DFT results

initially clean wurtzite ZnO(10-10) surface after adsorption of 11.9 H atoms per nm², 1.34 nm^2 surface supercell by r2SCAN+rVV10 (remark: a rebuilt layer, which a real surface needn't reach; from a provisional projection) → mean ICOHP per H-Zn bond, added H with 2 Zn neighbors -1.76 eV, average H–Zn ICOBI of added H atoms coordinated to 2 Zn 0.26